compound & symmetry & theory & result \\
\hline
CuFeSeS & Pna21 & r2SCAN & volume 19.6 Å³/atom \\
monoclinic GePbS3 & P2_1/c & PBE & volume 29.7 Å³/atom \\
triclinic Cl2F3HP2 & P1 & r2SCAN+D4 & calculated band gap 3.99 eV \\
tetragonal AsCoZn2 & P4_2/mnm & r2SCAN & largest atomic moment 0.92 μB; magnetisation 0.18 T; size of the spin polarisation at Fermi level 50 %; lead of parallel spins over the best other order 24 meV per magnetic atom \\